PET-MAD (a learned potential) predicts that oxygen on a monolayer of Pb on Pb on Tl(0001) at +7% strain has an E_ads(O) at 1/4 ML of -2.63 eV, a differential O adsorption energy from 1/4 to 1/2 ML of -2.68 eV, a differential O adsorption energy from 1/2 to 1 ML of -2.55 eV and a perpendicular O vibrational frequency at 1/4 ML of 215 1/cm.

the mean of r²SCAN and BEEF-vdW predicts that chemisorbed O on 1 ML Fe/Ni(111) has an E_ads(O) at 1/4 ML of -3.15 eV, a differential O adsorption energy from 1/4 to 1/2 ML of -2.03 eV, a differential O adsorption energy from 1/2 to 1 ML of -1.20 eV, a perpendicular O vibrational frequency at 1/4 ML of 532 1/cm and a ΔE for exchanging the top two layers in the presence of oxygen of 0.25 eV atom⁻¹.

CCSD(T) at the basis limit gives the CF2 insertion step at the H3Si–NH2 bond an entrance-channel well depth of -21.84 kJ mol⁻¹, a ΔE‡ for insertion of 16.05 kJ mol⁻¹ and an energy change of the reaction of -159.84 kJ mol⁻¹.

HSE06 predicts that arsenic migration in the -1 charge state along the Si⁰–Si³⁺–O pathway in model A of the interface between (111) silicon and SiO2 (entry 13, with Si–Si distance 2.34 Å and Si–O–Si angle 133°) under an applied strain of -7.8% has an E_form vs. the atom in crystalline Si and a host of equal charge of 1.28 eV and a reaction energy of the hop of 3.47 eV.

PET-MAD (a learned potential, free layers: 4, layers: 7) gives O/Re(1 ML)/Ir/Pd(111) (ε = -4%) an E_ads(O) at 1/4 ML of -3.82 eV, a differential O adsorption energy from 1/4 to 1/2 ML of -3.90 eV, a differential O adsorption energy from 1/2 to 1 ML of -3.59 eV and a perpendicular O vibrational frequency at 1/4 ML of 545 1/cm.

OrbMol (a learned potential, on PBE0 structures) gives the insertion of Al(SiH3) into H3Si-OCH3 an entrance-channel well depth of 41.33 kJ mol⁻¹, a ΔE‡ for insertion of 10.99 kJ mol⁻¹ and an energy change of the reaction of -160.30 kJ mol⁻¹.

LDA (SIESTA, on a learned potential's structure, single-ζ) gives a Σ19(331) grain boundary in Ir with Si in hole 1 a specific grain boundary resistance of 0.7293 fΩ m².

the mean of r²SCAN and BEEF-vdW predicts that oxygen adsorbed on Os(0001) strained by -3% has an E_ads(O) at 1/4 ML of -2.33 eV, a differential O adsorption energy from 1/4 to 1/2 ML of -1.95 eV, a differential O adsorption energy from 1/2 to 1 ML of -1.10 eV, a Φ(1/4 ML) − Φ(clean) of 0.07 eV, a perpendicular O vibrational frequency at 1/4 ML of 542 1/cm and a ΔE for exchanging the top two layers in the presence of oxygen of 0.00 eV atom⁻¹.

a tunnelling model on r²SCAN (VASP, relaxed, k points: 4) gives sample 1 of the contact of amorphous Ti0.50Si0.50 on silicon with Si replaced by B at plane 4, site 1 (4 Si neighbours) a log₁₀[ρc/(Ω cm²)] of -9.22.

PET-MAD (a learned potential) gives Si hopping along O-Si⁴⁺-O at a Si(111)/SiO2 interface, model A (around 3: Si-O-Si 117° and 130°) at +5.0% strain a form. energy w.r.t. the atom in c-Si of 3.80 eV and an activation energy for migration of 1.81 eV.

kinetic Monte Carlo on the mean of r²SCAN and BEEF-vdW predicts that O/Ru(0001) after exposure to 7 L of O2 at 400 K has an atomic oxygen coverage Θ of 0.43 ML.

LDA (SIESTA, unrelaxed, minimal basis) predicts that a Σ11(332) grain boundary in W with B in hole 2 and O in hole 3 and Si for its roomy atom has a specific grain boundary resistance of 0.7595 fΩ m².